First-principles data

Calculations on monoclinic Cd3 S1 Se3 Zn1 (space group Pm, no. 6) with PBE yield an E_f of -0.7 eV/atom.